Calculated properties

| compound | space group | method | result |
|---|---|---|---|
| Lu$_{3}$ScGe$_{4}$ | Cm, monoclinic | PET-OMat-S (machine-learned potential) | shear modulus (VRH average) 52.35 GPa; aggregate Young's modulus Y (VRH) 129.8 GPa; maximum phonon frequency at Γ (simulation cell) 221.8 1/cm; energy of mixing ΔE$_{mix}$ (reference states: ScGe and LuGe, both in space group Cmcm) 8.672 meV per atom; Hill-averaged Poisson ratio 0.240; longitudinal acoustic velocity (polycrystalline average) 4.237 km/s |
| ordered Ta$_{0.5}$Nb$_{0.5}$W$_{2}$ | P$\bar{3}$m1, trigonal | MACE-MPA-0 (machine-learned potential) | shear modulus (VRH average) 116.2 GPa; aggregate Young's modulus Y (VRH) 311.4 GPa; elastic stiffness c11 470.4 GPa; elastic stiffness c12 235.3 GPa; elastic stiffness c13 267.1 GPa; elastic stiffness c33 444.2 GPa |
| BaSb$_{2}$ | I4$_{1}$/amd, tetragonal | MACE-MPA-0 (machine-learned potential) | shear modulus (VRH average) 2.06 GPa; aggregate Young's modulus Y (VRH) 6.09 GPa; elastic stiffness c11 46.11 GPa; elastic stiffness c12 38.18 GPa; elastic stiffness c13 41.24 GPa; elastic stiffness c33 42.41 GPa |
| AsPN$_{2}$F$_{4}$ | Cm, monoclinic | PBEsol+D3(BJ) | shear modulus (VRH average) 7.37 GPa; aggregate Young's modulus Y (VRH) 19.81 GPa; maximum phonon frequency at Γ (simulation cell) 1118 1/cm; energy of mixing ΔE$_{mix}$ (reference states: PNF$_{2}$ and AsNF$_{2}$, both in space group Cmc21) 11.93 meV per atom; Hill-averaged Poisson ratio 0.344 |